Task: estimate the r2SCAN result for Te substituting for Br in a sheet of NbS2Br2 (1 in 12) (remark: doubtful).
Answer: theoretical max. energy gap near E_F 0.973 eV

Task: estimate the PBEsol result for the (100) surface of Cr2MnZnF8 (C2/m) (6.8 Å film) (remark: not the ground state).
Answer: magnetic moment per atom 1.07 μB/atom

Q: What does LDA give for Ba2MgB2S6 (100) (C2/m) (14.9 Å slab)?
A: The theoretical energy gap is 1.49 eV.

Task: estimate the PBEsol result for Sr2Ni2Sb2N (P-1).
Answer: cell volume per atom 20.9 A^3/atom